Computed values

## TiSTe (P63mc)
LDA results
E<sub>form</sub>: -1.1 eV atom⁻¹

## VPd<sub>2</sub>Ag (P4/mmm)
r2SCAN+rVV10 results
E<sub>form</sub>: -0.2 eV atom⁻¹

## ScY<sub>4</sub>N<sub>5</sub> (I4/m)
GGA-PBEsol results
E<sub>form</sub>: -1.9 eV atom⁻¹

## GeCl<sub>3</sub> (R-3)
PET-OMAD-S+D3(BJ) (machine-learned potential) results
E<sub>form</sub>: -1.0 eV atom⁻¹

## In2As (P63/mmc)
GGA-PBEsol results
E<sub>form</sub>: 0.0 eV atom⁻¹

## half-Heusler NaCdAs
r²SCAN results
E<sub>form</sub>: -0.5 eV atom⁻¹

## TiNbAs (P4/nmm)
HSE results
remark: doubtful: it includes the strain energy of another functional's geometry
E<sub>form</sub>: -0.8 eV atom⁻¹

## ThCr2Si2-type SrCo<sub>2</sub>Si<sub>2</sub>
RPA@r2SCAN results
E<sub>form</sub>: -0.4 eV atom⁻¹

## Bi<sub>2</sub>GaO<sub>4</sub>F (C2/m)
r²SCAN results
E<sub>form</sub>: -1.7 eV atom⁻¹

## NbW<sub>3</sub>Mo<sub>2</sub>C<sub>3</sub> (P3m1)
r2SCAN-L results
remark: doubtful: it includes the strain energy of another functional's geometry
E<sub>form</sub>: -0.1 eV atom⁻¹

## Pb3ZnSeTe3 (Amm2)
r2SCAN+SOC results
E<sub>form</sub>: -0.4 eV atom⁻¹

## Ge<sub>4</sub>S<sub>2</sub>SeTe (P4mm)
HSE results
remark: doubtful: it includes the strain energy of another functional's geometry
E<sub>form</sub>: -0.1 eV atom⁻¹

## Cu<sub>2</sub>CdSiSTe<sub>2</sub>Se (Cm)
GGA-PBEsol results
E<sub>form</sub>: -0.3 eV atom⁻¹

## ZnAu<sub>2</sub>Al (P6<sub>3</sub>/mmc)
PET-OMat-S (machine-learned potential) results
E<sub>form</sub>: -0.3 eV atom⁻¹

## Hg<sub>3</sub>BeSe<sub>2</sub>Te<sub>2</sub> (Pmm2)
GGA-PBEsol results
E<sub>form</sub>: -0.2 eV atom⁻¹

## Mo<sub>2</sub>SnC (P-6m2)
mBEEF results
E<sub>form</sub>: 0.2 eV atom⁻¹

## Mg4HgSSe4 (R3m)
HSE results
E<sub>form</sub>: -1.2 eV atom⁻¹

## SnZn2SiSb4 (I-4)
PET-MAD-S 1.6 (machine-learned potential) results
E<sub>form</sub>: -0.1 eV atom⁻¹

## SrMgCd<sub>2</sub>Zn<sub>2</sub> (P-3m1)
GGA-PBEsol results
E<sub>form</sub>: -0.2 eV atom⁻¹

## NaLi<sub>2</sub>P (Fm-3m)
r²SCAN results
E<sub>form</sub>: -0.7 eV atom⁻¹

## Hf<sub>3</sub>TaCN<sub>3</sub> (Immm)
PET-MAD-S 1.6 (machine-learned potential) results
E<sub>form</sub>: -1.6 eV atom⁻¹

## ordered Ti<sub>0.5</sub>Zr<sub>0.5</sub>Zn (Fm-3m)
revTPSS results
E<sub>form</sub>: -0.3 eV atom⁻¹

## Zr<sub>2</sub>Ir<sub>3</sub>Cd<sub>2</sub> (R-3m)
optB88-vdW results
remark: doubtful: it includes the strain energy of another functional's geometry
E<sub>form</sub>: -0.6 eV atom⁻¹

## MoZn<sub>2</sub>Ga (P4/mmm)
BLYP results
E<sub>form</sub>: 0.0 eV atom⁻¹